First-principles data

formula & space group & method & theoretical Eg^dir (G0W0+SOC) [eV] & smallest vertical gap minus band gap by single-shot GW including spin-orbit effects [eV] \\
\hline
Ga2Te3 & Imm2, no. 44 & G0W0 from r2SCAN (with r2SCAN's spin-orbit coupling added) & 1.31 & 0.07 \\
As3Mg2PSn2 & C2, no. 5 & G0W0 from r2SCAN (with r2SCAN's spin-orbit coupling added) & 1.57 & 0.00 \\
hexagonal SeZn & - & G0W0 from r2SCAN (with r2SCAN's spin-orbit coupling added) & 2.66 & 0.00 \\
zinc-blende MgSe & F-43m, no. 216 & G0W0 from r2SCAN (with r2SCAN's spin-orbit coupling added) & 4.47 & 0.00 \\
Cd2Se3Zn & Imm2, no. 44 & G0W0 from r2SCAN (with r2SCAN's spin-orbit coupling added) & 1.82 & 0.00 \\
GaAlSb2 & P-4m2 & G0W0 from r2SCAN (with r2SCAN's spin-orbit coupling added) & 1.16 & 0.15 \\
BaTe2Tl2 & R-3m, no. 166 & G0W0 from r2SCAN (with r2SCAN's spin-orbit coupling added) & 1.99 & 0.00 \\
AgAlTe4Zn2 & I-42m, no. 121 & G0W0 from r2SCAN (with r2SCAN's spin-orbit coupling added) & 2.12 & 0.00 \\
S2ScTl & P63/mmc, no. 194 & G0W0 from r2SCAN (with r2SCAN's spin-orbit coupling added) & 3.07 & 1.45 \\
BaGa2S6Si & P1, no. 1 & G0W0 from r2SCAN (with r2SCAN's spin-orbit coupling added) & 4.48 & 0.15 \\
O2RbSc & P63/mmc, no. 194 & G0W0 from r2SCAN (with r2SCAN's spin-orbit coupling added) & 6.45 & 0.48 \\
ZnSnSbP & Cc & G0W0 from r2SCAN (with r2SCAN's spin-orbit coupling added) & 0.83 & 0.00 \\